Simulation summary

compound	space group	experimental value	theory	remark	result
LaYBi2	P4/mmm	-	PBEsol	-	D_calc 8.148 g/cc; average nearest-neighbour interatomic distance 3.200 angstrom; a-axis length 4.534 angstrom; cell length c 6.401 angstrom; mean distance d_avg of the 6 nearest atoms from the La site 3.204 angstrom
metacinnabar (HgS)	-	density 7.7 g/cm³ (metacinnabar (α', cubic))	r2SCAN+D3(BJ)	doubtful	D_calc 7.496 g/cc
CoPd2Ni5	Cmmm	-	PBEsol	-	D_calc 10.18 g/cc; average nearest-neighbour interatomic distance 2.527 angstrom; a-axis length 5.079 angstrom; b lattice parameter 7.150 angstrom; cell length c 5.077 angstrom; mean distance d_avg of the 12 nearest atoms from the Pd site 2.535 angstrom
ZnPb4S2Se3	I-4m2	-	r2SCAN	-	D_calc 5.898 g/cc; average nearest-neighbour interatomic distance 2.768 angstrom; a-axis length 4.393 angstrom; cell length c 34.86 angstrom; mean distance d_avg of the 4 nearest atoms from the Pb site 2.916 angstrom
Au2Ag2Ga	P4/mbm	-	r2SCAN	-	D_calc 12.13 g/cc; average nearest-neighbour interatomic distance 2.656 angstrom; a-axis length 6.749 angstrom; cell length c 4.083 angstrom; shortest Au nearest-neighbor distance 2.573 angstrom
TiMoTaSe6	P3m1	-	r2SCAN+rVV10	-	D_calc 6.868 g/cc; average nearest-neighbour interatomic distance 2.560 angstrom; a-axis length 3.458 angstrom; cell length c 18.64 angstrom; mean distance d_avg of the 6 nearest atoms from the Mo site 2.562 angstrom
NaPb4Ta3O12	Im-3m	-	HSE06	-	D_calc 9.708 g/cc; average nearest-neighbour interatomic distance 2.149 angstrom; a-axis length 8.157 angstrom; mean distance d_avg of the 12 nearest atoms from the Pb site 2.886 angstrom
ordered Mg0.5Cd0.5S	P3m1	-	HSE06	-	D_calc 3.461 g/cc; average nearest-neighbour interatomic distance 2.477 angstrom
KGaSiS4	I-4	-	r2SCAN	-	D_calc 2.526 g/cc; average nearest-neighbour interatomic distance 2.292 angstrom; a-axis length 6.516 angstrom; cell length c 8.212 angstrom; mean distance d_avg of the 4 nearest atoms from the Si site 2.133 angstrom
HfPtSSe3	Pm	-	HSE06+D3	-	D_calc 7.909 g/cc; average nearest-neighbour interatomic distance 2.477 angstrom; a-axis length 6.056 angstrom; b lattice parameter 3.670 angstrom; cell length c 6.071 angstrom; ∠(a, c) of the conventional cell 90.26 deg
CoPtMn2	I-4m2	-	r2SCAN	-	D_calc 10.69 g/cc; average nearest-neighbour interatomic distance 2.645 angstrom; a-axis length 3.741 angstrom; cell length c 8.077 angstrom; mean distance d_avg of the 12 nearest atoms from the Mn site 2.717 angstrom
Ba2CaAs2	Ibam	-	HSE06	-	D_calc 4.308 g/cc; average nearest-neighbour interatomic distance 3.058 angstrom; a-axis length 7.955 angstrom; b lattice parameter 12.99 angstrom; cell length c 6.931 angstrom; mean distance d_avg of the 4 nearest atoms from the Ca site 2.928 angstrom